Calculated properties

| compound | system | method | remark | result |
|---|---|---|---|---|
| Ir(C2H4)(ads) → Ir(ads) + C2H4(ads) on Ir(211) | - | optB88-vdW//rev-vdW-DF2 | the same calculation in rev-vdW-DF2 missed its lab check | activation barrier from the adsorbed reactant 0.67 eV |
| splitting of chemisorbed TaCl3 into adsorbed TaCl2 and a chlorine adatom on Al-terminated Al3Ta(110) | - | RPBE//rev-vdW-DF2 | may be bound too weakly, as this method favours another spin | activation barrier from the adsorbed reactant 0.27 eV; energy of the transition state relative to the gas-phase reactant -2.52 eV |
| decomposition of the HBr adsorbate to Br and H adatoms on molybdenum (111) | - | r2SCAN+rVV10//rev-vdW-DF2 | the same calculation in rev-vdW-DF2 missed its lab check; the saddle is mainly another motion than the bond's breaking | activation barrier from the adsorbed reactant 0.03 eV; energy of the transition state relative to the gas-phase reactant -0.48 eV |
| reaction AlH2(EtCp)* → AlH2* + (EtCp)* on Al-terminated RuAl(100) | - | RPBE//rev-vdW-DF2 | - | activation barrier from the adsorbed reactant 0.85 eV; energy of the transition state relative to the gas-phase reactant -0.65 eV |
| elementary step CCO* + * → CO* + C* on W(110) | - | rev-vdW-DF2 | this method missed its lab check | activation barrier from the adsorbed reactant 0.83 eV |
| CH3NH2(a) → CH3NH(a) + H(a) on the Ru(10-11) facet | - | rev-vdW-DF2 | this method missed its lab check | activation barrier from the adsorbed reactant 0.87 eV; energy of the transition state relative to the gas-phase reactant -0.56 eV |
| the reaction Rh(MeCp)* → Rh(cyclo[C(CH2)CHCHCHCH])* + H* on Rh(111) | - | optB88-vdW//rev-vdW-DF2 | the same calculation in rev-vdW-DF2 missed its lab check | activation barrier from the adsorbed reactant 0.95 eV |
| reaction Cu(acac)2* → Cu(acac)* + acac* on Al-terminated θ-CuAl2(001) precovered with 5.5 C2H5 per nm² | 1.83 nm² cell, acac: acetylacetonate | r2SCAN+rVV10//rev-vdW-DF2 | the same calculation in rev-vdW-DF2 missed its lab check on clean surfaces' barriers; the surface itself rearranges; it may split as it lands; the layer rearranges into a higher form than its reference, and a lower one may exist; getting through the layer probably has a higher barrier | activation barrier from the adsorbed reactant 0.15 eV |
| reaction Ti(Cp)* → Ti* + (Cp)* on Si-terminated TiSi(210) (axes b < c < a) | - | RPBE//rev-vdW-DF2 | DFT didn't follow the whole path | activation barrier from the adsorbed reactant 2.04 eV |
| elementary step CH3CH* → CH3* + CH* on Al-terminated γ-phase TiAl(110) | - | r2SCAN+rVV10//rev-vdW-DF2 | the same calculation in rev-vdW-DF2 missed its lab check; the slab's lower magnetic state isn't used | activation barrier from the adsorbed reactant 1.48 eV |
| CHC* dissociation into CH* and C* on the Al-terminated Al3Ti(110) surface | - | optB88-vdW//rev-vdW-DF2 | the same calculation in rev-vdW-DF2 missed its lab check; the saddle has no imaginary mode on a rigid slab | activation barrier from the adsorbed reactant 0.78 eV |
| the reaction cyclo[CCHCHCHCH]* → cyclo[CCCHCHCH]* + H* on Si-terminated CoSi2(111) | - | r2SCAN+rVV10//rev-vdW-DF2 | the same calculation in rev-vdW-DF2 missed its lab check | activation barrier from the adsorbed reactant 1.05 eV |
| reaction cyclo[CH(SiI2)CHCHCHCH]* → cyclo[CH(SiI)CHCHCHCH]* + I* on Si-terminated Mo3Si(110) | - | r2SCAN+rVV10//rev-vdW-DF2 | the same calculation in rev-vdW-DF2 missed its lab check | activation barrier from the adsorbed reactant 0.32 eV |
| the reaction CHCHCC* → CHCC* + CH* on Cu(111) | - | optB88-vdW//rev-vdW-DF2 | the same calculation in rev-vdW-DF2 missed its lab check | activation barrier from the adsorbed reactant 1.97 eV |
| the reaction SiH2CH3* → SiHCH3* + H* on Si-terminated C49-TiSi2(021) (axes a < c < b) | - | RPBE//rev-vdW-DF2 | - | activation barrier from the adsorbed reactant 0.46 eV |
| surface reaction CH3CHNC(CH3)NC(CH2)CH3* → CH3C(CH2)NC(CH3)NCCH3* + H* on the Ni-terminated δ-Ni2Si(100) surface (axes b < a < c) | - | r2SCAN+rVV10//rev-vdW-DF2 | the same calculation in rev-vdW-DF2 missed its lab check | activation barrier from the adsorbed reactant 0.97 eV; energy of the transition state relative to the gas-phase reactant -2.56 eV |
| decomposition of adsorbed SiHOCH(CH2N(CH3)2)(CH3) to adsorbed SiOCH(CH2N(CH3)2)(CH3) and adsorbed H over the Ni/Si-terminated (111) surface of NiSi | - | RPBE//rev-vdW-DF2 | the surface itself rearranges; the saddle has no imaginary mode on a rigid slab; the top lies below the separated reactants or products | activation barrier from the adsorbed reactant -0.02 eV |
| the reaction Mo((CH3)3CNH)(NH3)* → Mo((CH3)3CN)(NH3)* + H* on Mo/N-terminated β-Mo2N(001) | - | RPBE//rev-vdW-DF2 | the program warned about an electronic state; the barrier may be too low, as DFT didn't follow the whole path | activation barrier from the adsorbed reactant 1.17 eV |
| *AlCl → *Al + *Cl on the mixed Al/Rh-terminated RhAl(110) surface | - | RPBE//rev-vdW-DF2 | - | activation barrier from the adsorbed reactant 1.28 eV; energy of the transition state relative to the gas-phase reactant -1.40 eV |
| SiI* → I* + Si* step on silicon-terminated NbSi2(10-12) | - | r2SCAN+rVV10//rev-vdW-DF2 | the same calculation in rev-vdW-DF2 missed its lab check; a pose with a barely broken bond is lower; the saddle is mainly another motion than the bond's breaking | activation barrier from the adsorbed reactant 0.51 eV |
| the reaction Al(C2H5)(Cp)* → Al(C2H5)* + (Cp)* on Al/Ir-terminated IrAl(110) | - | r2SCAN+rVV10//rev-vdW-DF2 | the same calculation in rev-vdW-DF2 missed its lab check; the barrier may be too low, as DFT didn't follow the whole path | activation barrier from the adsorbed reactant 1.40 eV |
| reaction RuCp2* → Ru(Cp)* + (Cp)* on Ru/Si-terminated CsCl-type RuSi(110) | - | rev-vdW-DF2 | this method missed its lab check; the saddle is mainly another motion than the bond's breaking | activation barrier from the adsorbed reactant 2.16 eV; energy of the transition state relative to the gas-phase reactant 1.56 eV |
| dissociation step *Al(C2H5)3Cl → *Al(C2H5)2Cl + *C2H5 on the (111) facet of Al3Sc terminated by both Al and Sc | - | r2SCAN+rVV10//rev-vdW-DF2 | the same calculation in rev-vdW-DF2 missed its lab check | activation barrier from the adsorbed reactant 0.38 eV |
| reaction SiIN(C(CH3)(NCH3))(CH3)* → SiN(C(CH3)(NCH3))(CH3)* + I* on Sc/Si-terminated ScSi(010) (axes c < a < b) | - | RPBE//rev-vdW-DF2 | the program warned about an electronic state; the barrier may be far too high, as the path may not begin at the reactant's lowest pose | activation barrier from the adsorbed reactant 1.40 eV |
| splitting of chemisorbed SiCl3 into adsorbed SiCl2 and a chlorine adatom on Si-terminated NiSi2(111) | - | rev-vdW-DF2 | this method missed its lab check | activation barrier from the adsorbed reactant 0.85 eV |
| the reaction AlH3(N(CH3)3)* → AlH3* + N(CH3)3* on Al/Ni-terminated NiAl(110) precovered with 8.5 CO per nm² | 0.94 nm² cell | rev-vdW-DF2 | this method missed its lab check on clean surfaces' barriers; only an estimate, as no saddle converged | activation barrier from the adsorbed reactant 1.28 eV; energy of the transition state relative to the gas-phase reactant 0.45 eV |
| I loss from SiBr3I* to give SiBr3* and I* on the Si-terminated (10-11) facet of hexagonal-phase MoSi2 | - | optB88-vdW//rev-vdW-DF2 | the same calculation in rev-vdW-DF2 missed its lab check; the surface itself rearranges | activation barrier from the adsorbed reactant 0.25 eV; energy of the transition state relative to the gas-phase reactant -0.49 eV |
| reaction cyclo[CH(SiCl2)CHCHCHCH]* → cyclo[CH(SiCl)CHCHCHCH]* + Cl* on Si-terminated TaSi2(10-12) | - | rev-vdW-DF2 | this method missed its lab check | activation barrier from the adsorbed reactant 0.32 eV |
| cyclo[CH(SiCl)CHCHCHCH]_ads → Cp_ads + SiCl_ads on PtSi(011) (Si termination, b < a < c) | - | optB88-vdW//rev-vdW-DF2 | the same calculation in rev-vdW-DF2 missed its lab check | activation barrier from the adsorbed reactant 0.73 eV |
| elementary step Ta(HF)(NH)(ad) → Ta(NH)(ad) + HF(ad) on ε-TaN(10-11) terminated by N atoms | - | rev-vdW-DF2 | this method missed its lab check; the barrier may be far too high, as the path may not begin at the reactant's lowest pose; only an estimate, as no saddle converged; a reactant or product has no intact minimum; further bonds break past the saddle | activation barrier from the adsorbed reactant 0.56 eV |